First-principles data

Task: estimate the r²SCAN result for MnPd₃Ag₄ (Immm, orthorhombic) (ferromagnetic (110) sheets with alternating magnetization).
Answer: density of states N(E) averaged over approximately E_F ± 0.4 eV 0.290 states/eV per atom, largest local magnetic moment (spin contribution) 4.274 Bohr magnetons and energy referenced to the solution from a ferromagnetic initial guess 22.43 meV per Mn atom

Task: estimate the HSE06 result for ReB₂ (P6₃/mmc, hexagonal).
Answer: density of states N(E) averaged over approximately E_F ± 0.4 eV 0.306 states/eV per atom

Task: estimate the HSE06+D3(BJ) result for 4Hc-TaSe₂ (P6₃mc, hexagonal).
Answer: density of states N(E) averaged over approximately E_F ± 0.4 eV 0.512 states/eV per atom

Task: estimate the MS0 result for Hf4CO (I41md).
Answer: density of states N(E) averaged over approximately E_F ± 0.4 eV 0.406 states/eV per atom